First-principles data

Ti2Al in Cmcm
functional: DFT (PBEsol)
electronic DOS in a window of about ±0.2 eV centered on the Fermi energy: 0.931 states/eV per atom
Voigt–Reuss–Hill shear modulus: 68.59 GPa
Hill Young's modulus E$_H$: 172.9 GPa
polycrystalline Poisson's ratio ν (Hill average): 0.260
polycrystalline longitudinal sound velocity: 7.091 km/s
v$_t$ (polycrystal): 4.038 km/s

TaHfGe in P4/nmm, tetragonal
functional: vdW-DF2
electronic DOS in a window of about ±0.2 eV centered on the Fermi energy: 0.358 states/eV per atom

IrNi3Cu4 in I4/mmm, at 15 GPa
functional: DFT-LDA
electronic DOS in a window of about ±0.2 eV centered on the Fermi energy: 1.423 states/eV per atom
spin polarization P close to the Fermi level: -24.72 %
largest atomic spin magnetic moment: 0.298 μ_B

Fe2NiAl2B2 in Cmmm
functional: DFT (r2SCAN)
electronic DOS in a window of about ±0.2 eV centered on the Fermi energy: 0.339 states/eV per atom
spin polarization P close to the Fermi level: -1.62 %
largest atomic spin magnetic moment: 1.581 μ_B

A15 PdV$_3$ in Pm-3n, cubic
functional: DFT (PBEsol)
electronic DOS in a window of about ±0.2 eV centered on the Fermi energy: 1.609 states/eV per atom

NbRb$_2$I$_6$ in Fm-3m, cubic
functional: BEEF-vdW
electronic DOS in a window of about ±0.2 eV centered on the Fermi energy: 1.192 states/eV per atom
Voigt–Reuss–Hill shear modulus: 4.16 GPa
Hill Young's modulus E$_H$: 10.74 GPa
C$_{11}$: 11.82 GPa
C$_{12}$: 6.98 GPa
C$_{44}$: 5.96 GPa

Sc$_4$SbTe$_4$ in C2/m, monoclinic
functional: r²SCAN+SOC
electronic DOS in a window of about ±0.2 eV centered on the Fermi energy: 0.325 states/eV per atom

MoVS3Se in Pm
functional: hybrid DFT (HSE06)
electronic DOS in a window of about ±0.2 eV centered on the Fermi energy: 0.227 states/eV per atom

AlCr$_8$ in I4/mmm, tetragonal
functional: MGGAC
electronic DOS in a window of about ±0.2 eV centered on the Fermi energy: 0.689 states/eV per atom

MgLaAgGa2 in I-4m2
functional: r²SCAN-L
electronic DOS in a window of about ±0.2 eV centered on the Fermi energy: 0.464 states/eV per atom

Ni$_4$Co in I4/m, tetragonal, shear strain of +4.5% between the [110] and [001] directions
functional: DFT (r2SCAN)
electronic DOS in a window of about ±0.2 eV centered on the Fermi energy: 1.141 states/eV per atom
spin polarization P close to the Fermi level: -75.54 %
largest atomic spin magnetic moment: 2.007 μ_B
E(ε) − E(0): 9.796 meV per atom
shearing stress: 6.674 GPa

ZnCoZr$_2$ in P4/mmm, tetragonal, at the lattice parameters of Ti$_2$CoZn
functional: DFT (PBEsol)
electronic DOS in a window of about ±0.2 eV centered on the Fermi energy: 0.777 states/eV per atom
mean magnitude of the group velocity on the Fermi surface: 3.265 10⁵ m/s

In$_2$IrCa in Cmcm, orthorhombic, at the lattice parameters of SrIrIn$_2$
functional: DFT (r2SCAN)
electronic DOS in a window of about ±0.2 eV centered on the Fermi energy: 0.535 states/eV per atom

NbTe$_3$ in Cmcm, orthorhombic
functional: r²SCAN+rVV10
electronic DOS in a window of about ±0.2 eV centered on the Fermi energy: 0.414 states/eV per atom
Voigt–Reuss–Hill shear modulus: 26.59 GPa
Hill Young's modulus E$_H$: 66.30 GPa
polycrystalline Poisson's ratio ν (Hill average): 0.247

InBa$_2$SbP in P2$_1$/m, monoclinic, P = 0.5 GPa
functional: v2-sregTM
electronic DOS in a window of about ±0.2 eV centered on the Fermi energy: 0.468 states/eV per atom

In2AsP in P4/mmm, +1.5% shear strain between [001] and [110]
functional: BEEF-vdW
electronic DOS in a window of about ±0.2 eV centered on the Fermi energy: 0.632 states/eV per atom

RhTa in Pm-3m, cubic, at the lattice parameters of ScRh
functional: DFT (r2SCAN)
electronic DOS in a window of about ±0.2 eV centered on the Fermi energy: 1.392 states/eV per atom
mean magnitude of the group velocity on the Fermi surface: 4.359 10⁵ m/s

Sc$_2$Rb$_2$Sb$_2$S in I4/mmm, tetragonal, at the lattice parameters of Rb$_2$Sc$_2$Bi$_2$S
functional: DFT (PBEsol)
electronic DOS in a window of about ±0.2 eV centered on the Fermi energy: 0.273 states/eV per atom

Hf$_2$ZrSe$_4$Te$_2$ in P3m1, trigonal
functional: rev-vdW-DF2
electronic DOS in a window of about ±0.2 eV centered on the Fermi energy: 0.227 states/eV per atom

Co$_3$MoW$_2$ in Pmm2, orthorhombic, P = 6 GPa
functional: DFT (PBEsol)
electronic DOS in a window of about ±0.2 eV centered on the Fermi energy: 1.104 states/eV per atom

Ta7Mo in R-3m, +3.6% uniaxial strain along [1-100], other dimensions held
functional: DFT (PBEsol)
electronic DOS in a window of about ±0.2 eV centered on the Fermi energy: 1.219 states/eV per atom
E(ε) − E(0): 19.91 meV per atom
σ (uniaxial, tension positive): 9.953 GPa

SnHg$_2$GeSb$_3$P in P1, triclinic
functional: SCAN+rVV10
electronic DOS in a window of about ±0.2 eV centered on the Fermi energy: 0.051 states/eV per atom

TiSi$_2$ in P6$_4$22, hexagonal
functional: MS0
electronic DOS in a window of about ±0.2 eV centered on the Fermi energy: 0.387 states/eV per atom

Ni$_4$Pt in I4/mmm, tetragonal
functional: vdW-DF-C09
electronic DOS in a window of about ±0.2 eV centered on the Fermi energy: 1.660 states/eV per atom
spin polarization P close to the Fermi level: -72.18 %
largest atomic spin magnetic moment: 0.657 μ_B

TiMoV$_2$N$_4$ in P-6m2, hexagonal, at the lattice parameters of V$_2$MoCrN$_4$
functional: DFT (r2SCAN)
electronic DOS in a window of about ±0.2 eV centered on the Fermi energy: 0.523 states/eV per atom
Voigt–Reuss–Hill shear modulus: 238.0 GPa
Hill Young's modulus E$_H$: 596.8 GPa
C$_{11}$: 654.2 GPa
C$_{12}$: 261.1 GPa
C$_{13}$: 238.8 GPa

Mo$_5$VTa$_2$ in I4/mmm, tetragonal
functional: DFT (PBEsol)
electronic DOS in a window of about ±0.2 eV centered on the Fermi energy: 0.532 states/eV per atom
Voigt–Reuss–Hill shear modulus: 104.0 GPa
Hill Young's modulus E$_H$: 274.6 GPa
C$_{11}$: 381.6 GPa
C$_{12}$: 218.4 GPa
C$_{13}$: 162.1 GPa

Cd2Hg3S3Se2 in R-3m, on the lattice of Cd2Pb3S3Se2
functional: vdW-DF
electronic DOS in a window of about ±0.2 eV centered on the Fermi energy: 0.428 states/eV per atom

Zn$_2$CuAu in Pmmn, orthorhombic, -0.8% biaxial strain parallel to (001)
functional: vdW-DF3-opt1
electronic DOS in a window of about ±0.2 eV centered on the Fermi energy: 0.291 states/eV per atom

Ag$_6$SrAs$_2$ in P4/mmm, tetragonal, P = 12 GPa
functional: hybrid DFT (HSE06)
electronic DOS in a window of about ±0.2 eV centered on the Fermi energy: 0.240 states/eV per atom

IrSc$_3$O in R-3c, rhombohedral
functional: DFT (PBEsol)
electronic DOS in a window of about ±0.2 eV centered on the Fermi energy: 1.022 states/eV per atom

MAX-phase GaNb$_2$C, uniaxial strain ∥ [11-20]: +2.4%
functional: hybrid DFT (HSE06)
electronic DOS in a window of about ±0.2 eV centered on the Fermi energy: 0.353 states/eV per atom
E(ε) − E(0): 6.098 meV per atom
σ (uniaxial, tension positive): 5.505 GPa

Ni$_2$TiSi$_6$ in Immm, orthorhombic, -2% biaxial strain parallel to (010)
functional: DFT (PBEsol)
electronic DOS in a window of about ±0.2 eV centered on the Fermi energy: 0.392 states/eV per atom
E(ε) − E(0): 7.600 meV per atom
mean biaxial stress (tension positive): -4.700 GPa